First-principles data

Within transition-state theory on rev-vdW-DF2//r²SCAN+rVV10, the reaction RuO4 → RuO4* (between the inhibitors) at a full inhibitor layer of butanethiol (bound by BuSH → C4H9S* + ½ H2; 5.7 per nm²) on clean (0001) facet of Ru (1.57 nm² surface unit cell, gas-phase pressure of 10 Pa) (remark: not checked against measurements; each molecule is taken to wait as the bound ion; from a constrained structure, not a true saddle; the adsorbed precursor is ionized, so this holds only at about one per cell; the inhibitors move aside, over an unknown barrier; the top may be a constrained point on the way into the layer; with estimated vibrations) is found to have a log k (base 10, k in s⁻¹) for the surface reaction from the adsorbed state at 250 °C of -2.9.
the reaction BHN(C(CH3)(NCH3))(CH3)* → BN(C(CH3)(NCH3))(CH3)* + H* on Rh(111) was studied in optB88-vdW//rev-vdW-DF2 (remark: the same calculation in rev-vdW-DF2 missed its lab check), where its activation energy from the adsorbed reactant equals 0.11 eV.